Simulation summary

With PET-MAD-S 1.6 (machine-learned potential), we obtain for Cu10 I2 Sn5 Te13 in P1 (short dopant–dopant distance) an energy change ΔE on forming the pair from isolated defects of 0.361 eV.
With r2SCAN+SOC, we obtain for As3 Cd6 P9 Si5 Sn1 in P1 (dopant pair: middle) (remark: doubtful: it includes the strain energy of another functional's geometry) an energy change ΔE on forming the pair from isolated defects of -0.074 eV.
Calculations on Ag3 Au10 Ga9 In2 La6 in C2 (short dopant–dopant distance) with PET-MAD-S 1.6 (machine-learned potential) (remark: doubtful) yield an energy change ΔE on forming the pair from isolated defects of 0.055 eV.
With HSE06, we obtain for As1 Ge2 N7 Y4 Zn2 in Cm (short dopant–dopant distance) (remark: doubtful: the reference from which the result counts may be unsound) an energy change ΔE on forming the pair from isolated defects of 4.131 eV.
With PET-OMat-S (machine-learned potential), we obtain for Fe1 Ge5 N6 O3 in P1 (two widely spaced dopants) an energy change ΔE on forming the pair from isolated defects of 0.750 eV.
With r2SCAN+rVV10, we obtain for In7NiSe8 in Cm (far pair) (remark: doubtful: the cells may differ in a second way, such as a distortion that only some of them made, so their differences needn't come from the stated change) an energy change ΔE on forming the pair from isolated defects of -0.431 eV.
With r2SCAN, we obtain for Ga1 Pb5 S1 Te5 in P1 (two widely spaced dopants) (remark: doubtful: the reference from which the result counts may be unsound) an energy change ΔE on forming the pair from isolated defects of -0.583 eV.
Calculations on As1 Nb5 Te2 in P1 (dopant pair: middle) with HSE06 (remark: doubtful: it includes the strain energy of another functional's geometry) yield an energy change ΔE on forming the pair from isolated defects of -0.496 eV.
Calculations on Au8Cu7Mo in Cmmm (far pair) with PET-MAD-S 1.6 (machine-learned potential) yield an energy change ΔE on forming the pair from isolated defects of -0.038 eV.
Calculations on PdPt11Te6 in Cm (middle pair) with HSE06 (remark: doubtful: it includes the strain energy of another functional's geometry) yield an energy change ΔE on forming the pair from isolated defects of 0.261 eV.
With r2SCAN, we obtain for Co1 Ga4 Mg2 Pd7 Sc2 in Imma (two widely spaced dopants) (remark: doubtful) an energy change ΔE on forming the pair from isolated defects of 0.114 eV.
With HSE03, we obtain for Ta12MoW5 in Cm (middle pair) (remark: doubtful: it includes the strain energy of another functional's geometry) an energy change ΔE on forming the pair from isolated defects of -0.006 eV.
With PBEsol, we obtain for V8CdIr7 in I4mm (middle pair) (remark: doubtful) an energy change ΔE on forming the pair from isolated defects of 0.329 eV.
Calculations on Ba4Te2PS7 in P1 (close pair) with PBEsol+D3(BJ) (remark: doubtful: it includes the strain energy of another functional's geometry) yield an energy change ΔE on forming the pair from isolated defects of -4.591 eV.
With HSE06, we obtain for a nanosheet of Cl1 Hf3 Se9 Ti1 Zr1 (short dopant–dopant distance) (remark: doubtful: it includes the strain energy of another functional's geometry) an energy change ΔE on forming the pair from isolated defects of 0.099 eV.
With PBEsol, we obtain for Al1 Ga5 Mg1 N2 P5 in P1 (dopant pair: middle) (remark: doubtful) an energy change ΔE on forming the pair from isolated defects of -0.912 eV.
Calculations on the Mg-La-Y compound Mg9La16Y2 in C2/m (short dopant–dopant distance) with HISS (remark: doubtful: it includes the strain energy of another functional's geometry) yield an energy change ΔE on forming the pair from isolated defects of 0.012 eV.
Calculations on the Mn-Al-Au compound MnAl10Au2 in P1 (short dopant–dopant distance) with r2SCAN (remark: doubtful: the cells may be in different spin or electronic states, so their differences needn't come from the stated change) yield an energy change ΔE on forming the pair from isolated defects of -0.194 eV.
With r2SCAN, we obtain for the Ta-Pb-W compound Ta7PbW8 in Amm2 (dopant pair: middle) (remark: doubtful) an energy change ΔE on forming the pair from isolated defects of -0.072 eV.
With PBEsol, we obtain for In1 La3 Ni1 S6 Sb1 in P1 (dopant pair: middle) (remark: not the ground state; doubtful: the reference from which the result counts may be unsound) an energy change ΔE on forming the pair from isolated defects of -2.454 eV.
With r2SCAN+rVV10, we obtain for CoSi31 in R3 (close pair) (remark: doubtful: it includes the strain energy of another functional's geometry) an energy change ΔE on forming the pair from isolated defects of 0.407 eV.
With HSE06, we obtain for Br1 Nb24 Te7 in Pmmm (dopant pair: middle) (remark: doubtful: it includes the strain energy of another functional's geometry) an energy change ΔE on forming the pair from isolated defects of -0.038 eV.
With PET-OMat-S (machine-learned potential), we obtain for Ti2Fe2Co7Au in Pm (far pair) an energy change ΔE on forming the pair from isolated defects of -0.070 eV.
With PET-OMAD-S (machine-learned potential), we obtain for Cd1 S2 Se10 Zn11 in R3 (two widely spaced dopants) an energy change ΔE on forming the pair from isolated defects of 0.042 eV.
With HSE06, we obtain for As7 B2 Ga2 In4 N1 in Cm (dopant pair: middle) (remark: doubtful: it includes the strain energy of another functional's geometry) an energy change ΔE on forming the pair from isolated defects of -1.511 eV.
With r2SCAN, we obtain for Sn6GaGe8C3 in P1 (middle pair) (remark: doubtful) an energy change ΔE on forming the pair from isolated defects of 0.004 eV.
With r2SCAN+rVV10, we obtain for Mn4InCo7Si4 (manganese indium cobalt silicide) in Immm (short dopant–dopant distance) (remark: doubtful) an energy change ΔE on forming the pair from isolated defects of -0.836 eV.
Calculations on Ir14PtAl3 in Cmmm (middle pair) with PET-OMat-S (machine-learned potential) yield an energy change ΔE on forming the pair from isolated defects of -0.004 eV.
With SevenNet-l3i5 (machine-learned potential), we obtain for Ta9Pd25Si2 in C2 (far pair) an energy change ΔE on forming the pair from isolated defects of 0.248 eV.
With rev-vdW-DF2, we obtain for BeSe8 (beryllium selenide) in P1 (dopant pair: middle) an energy change ΔE on forming the pair from isolated defects of -0.897 eV.
With HISS, we obtain for Cs6Li9S2Br13 in Cm (close pair) (remark: doubtful: it includes the strain energy of another functional's geometry) an energy change ΔE on forming the pair from isolated defects of -2.165 eV.
Calculations on Sr9Al8SnSi18 (strontium aluminum tin silicide) in P1 (dopant pair: middle) with r2SCAN (remark: doubtful) yield an energy change ΔE on forming the pair from isolated defects of 0.136 eV.